Li4AlTaO6 (010) surface in Amm2, 10.3 Å thick layer / LDA / calculated smallest direct gap: 3.333 eV